DFT results

According to HSE06 hybrid DFT, Li2MgZnCl6 in R3 has a calculated lowest direct bandgap of 5.65 eV and a calculated band gap with SOC of 5.62 eV.
At the HSE06 hybrid DFT level, BaPdNpO6 in P-31c, No. 163 shows a calculated lowest direct bandgap of 2.87 eV.
At the HSE06 hybrid DFT level, Gd2UN4 in Pbam, No. 55 shows a calculated lowest direct bandgap of 2.78 eV and a calculated band gap with SOC of 2.18 eV.
At the HSE06 hybrid DFT level, LiAg2IBr6 in P1, No. 1 shows a calculated lowest direct bandgap of 1.43 eV, a calculated band gap with SOC of 1.32 eV and a calculated SOC-corrected minimum direct gap of 1.32 eV.